{"compound": "copper", "space_group": "No. 225", "system": "O_i–P_Cu defect pair, 108-site supercell, pair separation 3.24 Å, 3 common host neighbors, O coordinated by 6 Cu", "method": "r2SCAN", "change in relaxation volume upon pair formation [Å3]": 0.4, "largest shift in position of any host atom [Å]": 0.20, "QTAIM atomic charge q(O) [e]": -1.16, "closest O-Cu contact [Å]": 1.96, "QTAIM atomic charge q(P) [e]": -0.56, "closest P-Cu contact [Å]": 2.41}